At the DFT (PBEsol) level, Ge2NPO (Cc) (+2.4% biaxial strain in the (001) plane) shows a mean atomic volume of 17.1 Å³ per atom.
At the DFT (PBE) level, MgPd (Pm-3m) (on the lattice of MgAg) shows a density of electronic states g(E) within roughly 0.2 eV on either side of the Fermi level of 0.430 states/eV per atom.